Calculated properties

- HfNi6Sn [P4/mmm, no. 123]: DFT (r2SCAN) interband ε_2 at 0.5 eV 13, interband ε_2 at 0.75 eV 34, interband ε_2 at 1 eV 74, interband ε_2 at 1.25 eV 56, interband ε_2 at 1.5 eV 42, interband ε_2 at 2 eV 25